Calculated properties

Nb1 O6 Ru1 Sr2 in #123; SevenNet-0 (machine-learned potential); Voigt–Reuss–Hill shear modulus 62.40 GPa; polycrystalline Young's modulus (Hill) 165.4 GPa; c11 269.5 GPa; c12 103.2 GPa; c13 98.15 GPa; c33 285.6 GPa